* bare TiN(100), C atom (in C6H18HfN3; bonded to 3 H and N; one of 6 alike) of the adsorbed product of the step Hf(NMe2)4 → Hf(NMe2)3* + NMe2*, coverage 0.86 per nm²: r²SCAN ΔSCF on r²SCAN+rVV10 geometries (remark: not checked against measurements; the program warned about the relaxation's electronic state; the product may have lower forms; the hole is probably overscreened in this small cell) core-level C 1s binding-energy shift (relative to C bonded to 3 H and N in gaseous Hf(NMe2)4, a mean over 8 such atoms, after adding the adsorbate-free surface's work function) -1.49 eV, final-state (screening) part of the C 1s shift (relative to C bonded to 3 H and N in gaseous Hf(NMe2)4, a mean over 8 such atoms, after adding the adsorbate-free surface's work function) -2.04 eV
* α-cristobalite SiO₂(101) surface with 4.9 single silanol groups per nm², C atom (in a molecule with no bond to the surface; bonded to 3 H and C; one of 3 alike) of intact adsorbed AsEt3, coverage 0.61 per nm²: HSE06 ΔSCF on r²SCAN+rVV10 geometries (remark: not checked against measurements) core-level C 1s binding-energy shift (relative to C bonded to 3 H and C in gaseous AsEt3) -0.33 eV